Simulation summary

Formula & Case & Functional & Remark & Lower bound on log10 of the ratio of uptake rates, Cu(111) to Ta$_{2}$O$_{5}$, at 150 °C & Lower bound on log10 of the ratio of uptake rates, Cu(111) to Ta$_{2}$O$_{5}$, at 250 °C & Lower bound on log10 of the ratio of uptake rates, Cu(111) to Ta$_{2}$O$_{5}$, at 350 °C & Upper limit of log10 of the uptake rate on Cu(111) over that on Ta$_{2}$O$_{5}$ at 150 °C & Upper limit of log10 of the uptake rate on Cu(111) over that on Ta$_{2}$O$_{5}$ at 250 °C & Upper limit of log10 of the uptake rate on Cu(111) over that on Ta$_{2}$O$_{5}$ at 350 °C \\
\hline
clean (111) surface of copper in comparison with amorphous Ta$_{2}$O$_{5}$ bearing 4.7 OH per square nanometer & initial uptake of dimethylbis(methylcyclopentadienyl)hafnium with no inhibitor, precursor at 10 Pa & transition-state theory on rev-vdW-DF2//r2SCAN+rVV10 (no better than guessing on published processes) & this method missed its lab check on sticking probabilities; first steps on ideal surfaces, not a film's selectivity; one patch of a glass that a learned potential made; the limits are for a further step that takes 1 s or no time; the slab has a lower form; this approach missed its lab check on selectivity; uptake on Cu(111) may be too high; uptake on Ta2O5 may be too high & -9.7 & -8.7 & -7.8 & -6.5 & -6.5 & -6.3 \\